Computed values

In-Ga-Zn oxide (amorphous, 2:2:1 metal atomic ratio), Zn atom (neighbours O at 1.99, 2.02, 2.03 and 2.07 Å; H at 2.06 Å; nearest metal Zn at 2.92 Å; 2.06 Å from the defect) at interstitial H (charge 0; as H on metal; nearest metals Zn at 2.0 Å, Zn at 2.1 Å, Ga at 2.8 Å, Zn at 2.9 Å and Ga at 3.0 Å) by r²SCAN (remark: a learned potential made the glass; this form is never the stable one in HSE06) => s-orbital spin population in the atom's PAW sphere -0.004 electrons, p contribution to the atom's net spin in its projector augmented-wave (PAW) sphere 0.004 electrons, d spin density integrated over the atom's PAW sphere 0.024 electrons
amorphous In-Ga-Zn oxide (In:Ga:Zn = 5:1:6), O atom (bonded to 3 In and 1 Ga at 1.88 to 2.26 Å), defect-free, quenched sample 4 by LAK on r2SCAN geometries (remark: such values missed their lab check; a learned potential made the glass) => ¹⁷O NMR quadrupolar coupling parameter C_Q -1.93 MHz
one added water molecule (whole or as two hydroxyls) in amorphous In-Ga-Zn oxide (In:Ga:Zn = 3:2:1), at a site beside a void where it rests at charge 0 as two hydroxyls, with O bonded to Ga at 1.98 Å, In at 2.23 Å, In at 2.44 Å, and O bonded to Ga at 1.97 Å, In at 2.18 Å, Fermi level at the conduction band minimum, against water vapour by r²SCAN (remark: a learned potential made the glass; not checked against measurements, and a related check on crystals missed; without dispersion; one site in one model) => defect formation energy E^f[X^q] for q = 0 -1.31 eV
Cu2La (P6/mmm), averaged over orientations, single crystal with fully diffuse surfaces by r2SCAN + spin-orbit coupling + a Boltzmann size-effect model (remark: not checked against measurements; its bulk resistivity comes from a calculation that missed its lab check) => thin-film resistivity at 295 K and 5 nm thickness 32.0 μΩ·cm, thin-film resistivity at 295 K and 10 nm thickness 26.0 μΩ·cm, thin-film resistivity at 295 K and 20 nm thickness 23.0 μΩ·cm, thin-film resistivity at 295 K and 50 nm thickness 21.3 μΩ·cm
AlRhLi2 (F-43m) by HSE06 (remark: not checked against measurements) => specific Sharvin conductance, (001) plane 0.818 ×10¹⁵ S/m², specific Sharvin conductance, (110) plane 0.769 ×10¹⁵ S/m², specific Sharvin conductance, (111) plane 0.778 ×10¹⁵ S/m², direction-averaged specific Sharvin conductance 0.791 ×10¹⁵ S/m²
gas-phase reaction cyclo[C(CH(CH3)2)CH2CH2CH(CH3)CH2CH] → cyclo[C(CHCH3)CH2CH2CH(CH3)CH2CH] + CH3 by a collision-limit estimate on ωB97M(2)//PBE0-D3(BJ) with Lindemann falloff (remark: not checked against measurements) => log k upper limit (base 10, k in s⁻¹) at 300 °C and 100 Pa N2 -9.7
bare TiN(100) versus amorphous Si3N4 with 4.3 NH2 and 4.3 NH per nm², initial uptake of RuO4 after the inhibitor bis(dimethylamino)dimethylsilane (100 Pa; a full layer wherever it stays), precursor at 10 Pa by transition-state theory on rev-vdW-DF2//r2SCAN+rVV10 (no better than guessing on published processes) (remark: this method missed its lab check on sticking probabilities; first steps on ideal surfaces, not a film's selectivity; one patch of a glass that a learned potential made; the limits are for a further step that takes 1 s or no time; the slab has a lower form; this approach missed its lab check on selectivity; uptake on TiN(100) may be too high) => lower bound on log₁₀(r_TiN(100)/r_Si3N4) at 350 °C 7.8, upper estimate of the log10 relative uptake rate, TiN (100) versus Si3N4, at 350 °C 10.1
CH3C(O)2CHC(CH3)O* dissociation to acac* and O* on Ru(10-11), acac: acetylacetonate by harmonic transition-state theory on r2SCAN+rVV10//rev-vdW-DF2 (remark: the same calculation in rev-vdW-DF2 missed its lab check on barriers) => lg(k_fwd/s⁻¹) at 200 °C 9.7, lg(k_fwd/s⁻¹) at 300 °C 10.4, lg(k_fwd/s⁻¹) at 400 °C 10.9, log₁₀(k_−1/s⁻¹), reverse step, per site with θ = 1 for each reacting adsorbate, T = 300 °C 0.2
SiCl4 adsorbed on TiN(111) with a full monolayer of NH at the next N lattice sites, coverage 1.08 per nm², intact by r2SCAN+rVV10 (remark: not checked against measurements; an idealized termination) => adsorption energy (negative if bound) -0.40 eV
CH3CCHCCH3/CoSi2(110) with mixed Co/Si termination by RPBE//rev-vdW-DF2 (remark: the same calculation in rev-vdW-DF2 missed its lab check) => formation energy ΔEf with respect to gaseous CH4 and H2 5.07 eV
a-InGaZnO4 model prepared by cooling at 270 K/ps, H atom (neighbours Zn at 1.70 Å (which has 4 O); nearest O at 2.33 and 2.37 Å) with the most spin in its sphere at interstitial H (charge 0; as H on metal; nearest metals Zn at 1.7 Å, Ga at 2.4 Å, Zn at 2.5 Å, Ga at 2.8 Å and In at 3.0 Å) by LAK on r2SCAN geometries (remark: a learned potential made the glass; the structure isn't a minimum in HSE06; this form is never the stable one in HSE06) => s-orbital spin population in the atom's PAW sphere 0.231 electrons
polar o-HfO2 (110) (bulk Pmn2_1, free-standing slab, 2 cation layers), indexed on a 3.4 × 5.1 × 3.8 Å cell, bare by PBEsol on r2SCAN+rVV10 geometries (remark: not checked against measurements) => surface energy per unit area (mean of both faces) 1.31 J/m2, energy above the bulk monoclinic (P21/c) polymorph 1068.6 meV per cation, total energy of the corresponding bulk phase relative to the bulk m-phase (P21/c) 115.1 meV per cation, magnitude of the vacuum-level step across the film 0.00 eV
rutile TiO2 (P42/mnm), vacancy of O, charge 0, spin 1, about C1 symmetry, nucleus: Ti with 6 O at 2.00 to 2.03 Å, with the most spin by DD-PBE0 on HSE06 geometries (remark: hardly checked against measurements for such a metal; the orbital term is left out, and may be large) => titanium-47 axial hyperfine parameter b, defined by A∥ = a + 2b 5.25 MHz
interstitial hydrogen in amorphous In2O3, 180-atom sample no. 1 by r2SCAN + transition-state theory (remark: a learned potential made the glass; the activation energy is too high, to judge by measurements) => diffusion activation energy of the defect (charge state +1, 100–400 °C) 1.11 eV, Arrhenius pre-exponential of the diffusivity as log10(D0 in cm²/s), q = +1, T = 100–400 °C -2.2
polar Pca2₁ phase of HfO2 with 3.12 cat.% Al and 3.12 cat.% Nb, stress-free, one quasi-random Hf30AlNbO64 cell by HSE06 (remark: not checked against measurements) => calculated band gap (counting any defect levels) 4.69 eV
reaction CoCp(CO)* → Co(Cp)* + CO* on Al/Co-terminated CoAl(110) by rev-vdW-DF2 (remark: this method missed its lab check) => energy barrier for the surface reaction from the adsorbed initial state 0.22 eV
organosilicate glass (SiCOH) with one methyl group to three Si (modelled as Si30C10O55H30), one CO molecule, at one cell's lowest site, centred 3.03 Å from the nearest atom of the undisturbed glass, closest contact C to H 2.91 Å by PBE0-D3(BJ) on r2SCAN+rVV10 geometries (remark: not checked against measurements; the glass is a bond-switching model) => binding energy of the dissolved species in the host (free gas as zero, negative if bound) -0.25 eV
reaction Ni(iPr-dad)2* → Ni(iPr-dad)* + iPr-dad* on Ni/Si-terminated NiSi(111), iPr-dad: 1,4-diisopropyl-1,4-diazabutadiene by optB88-vdW//rev-vdW-DF2 (remark: the same calculation in rev-vdW-DF2 missed its lab check; the path may rise further; only an estimate, as no saddle converged) => energy barrier for the surface reaction from the adsorbed initial state 0.36 eV, transition-state energy referenced to the vapor-phase reactant -1.70 eV
the aqueous equilibrium [Si(OH)4] + C2H4O3 ⇌ [Si(C2H2O3)(OH)2(H2O)] + H2O, ligand, in any protonation state: glycolate by r2SCAN-D4/SMD//B3LYP-D4 with 12 explicit outer waters (remark: not checked against measurements, and ωB97M-V/SMD's mean absolute error on binding constants is 1.8 log units) => base-10 logarithm of the equilibrium constant at 25 °C -0.4
beta-Si3N4, O(i) center, charge -1, spin 1/2, about Cs symmetry, nucleus: N with 3 Si at 1.70 to 1.77 Å, 2.52 Å from the atom with the most spin, mean of 2 alike by r2SCAN on HSE06 geometries (remark: this charge is never the stable one; in a test radical the isotropic part was over 25% off the all-electron value) => isotropic part of the nitrogen-14 hyperfine tensor -1.47 MHz, axial part b of the ¹⁴N hyperfine interaction (A∥ = a_iso + 2b) 0.29 MHz
CH⁻ formation from gaseous HCN by electron-induced ion-pair dissociation with loss of N⁺, parent molecule: hydrogen cyanide by CCSD(T)//ωB97X-D3(BJ) (remark: not checked against measurements) => thermodynamic threshold energy at 0 K 22.81 eV
monoclinic HfO2(010) between TiN(001) electrodes with 7.5 more O per nm², Hf atom (bonded to 1 F at 2.02 Å and 5 O at 2.02 to 2.19 Å; bonded to the added F; 3.1 Å into the monoclinic HfO2(010) from the electrode's outer plane) at F on O's site (1.6 Å into the monoclinic HfO2(010) from the electrode's outer plane) in a stack by r2SCAN ΔSCF (remark: atoms' shifts narrowly missed their lab check; one small model of the interface; the frozen core made Hf's shifts 21% too large in test molecules) => Hf 4f binding energy shift with respect to the same atom without the defect 0.45 eV
V_O in a-In-Zn-O (In:Zn = 5:1), 174-atom sample no. 6 by HISS + transition-state theory with r2SCAN prefactors (remark: a learned potential made the glass; not checked against measurements; the highest saddle's energy is only estimated) => diffusion activation energy of the defect (charge state +2, 100–400 °C) 1.40 eV, Arrhenius pre-exponential of the diffusivity as log10(D0 in cm²/s), q = +2, T = 100–400 °C -1.1
pair of neutral Ge and Tl atoms in vacuum, lowest electronic state found, head-on collision, by centre-of-mass energy by scalar-relativistic ωB97M-V (remark: not checked against measurements; lacks spin-orbit coupling, which matters here) => turning-point distance for a collision energy of 1 eV 2.029 Å, turning-point distance for a collision energy of 3 eV 1.899 Å, turning-point distance for a collision energy of 10 eV 1.674 Å, turning-point distance for a collision energy of 30 eV 1.436 Å, turning-point distance for a collision energy of 100 eV 1.167 Å